Simulation summary

Compound	Case	Theory	Remark	Result
c-HfO2 (110) slab in vacuum (Fm-3m, 8 cation layers)	surface loading of 3 H2O for every 36 Å² of each face	r2SCAN+rVV10	not checked against measurements; the film left that phase as it relaxed, and what it became depends on the search; some molecules are loosely bound and turn easily; sensitive to the arrangement of H	mean cation–anion bond length in cation layer 7 (numbered from the higher-vacuum-level side) 2.117 Å; mean cation–anion bond length in cation layer 8 (numbered from the higher-vacuum-level side) 2.119 Å
isolated slab with 8 metal-atom layers built from bulk ferroelectric Pca21 Hf0.5Zr0.5O2 in the (011) orientation	alternately stacked Hf and Zr planes, polar direction parallel to c, bare faces designated by the polarization of the bulk-truncated slab	r2SCAN+rVV10	not checked against measurements; the film left that phase as it relaxed, and what it became depends on the search	average bond distance in metal layer 7 counting from the positively polarised surface 2.136 Å; average bond distance in metal layer 8 counting from the positively polarised surface 2.110 Å
a free-standing (101) film of 8 cation layers cut from polar orthorhombic (Pca21) ZrO2	polar axis c, with 2 H2O taken up on each face per 37 Å² cell	r2SCAN+rVV10	not checked against measurements; it may have no barrier to the lower form; only metastable	average bond distance in metal layer 7 counting from the positively polarised surface 2.133 Å; average bond distance in metal layer 8 counting from the positively polarised surface 2.121 Å